elemental sulfur (Pm-3m, No. 221) was studied in PBE+D3(BJ), where its density of states N(E) averaged over approximately EF ± 0.4 eV equals 0.486 states/eV per atom.

A neutral interstitial hydrogen atom in B4ScTa (Pmmm, No. 47) (24 atoms/cell) was studied in PW91, where its density of states N(E) averaged over approximately EF ± 0.4 eV equals 0.140 states/eV per atom.

Within DFT (PBE), WC-type zirconium monotelluride is found to have a density of states N(E) averaged over approximately EF ± 0.4 eV of 0.290 states/eV per atom.

Within DFT-LDA, a neutral interstitial hydrogen atom in CGe2Si (Pmn2_1, No. 31) (32 atoms/cell) is found to have a density of states N(E) averaged over approximately EF ± 0.4 eV of 0.251 states/eV per atom.